NbSi2 (P3112), neutral Nb vacancy, 27-atom cell; DFT (r2SCAN); electronic density of states near the Fermi level (within about 0.4 eV) 0.308 states/eV per atom
In3BiTe4 (I4/mmm), neutral Te vacancy (next to 2 Bi and 4 In), 32-atom cell; vdW-DF2; electronic density of states near the Fermi level (within about 0.4 eV) 0.425 states/eV per atom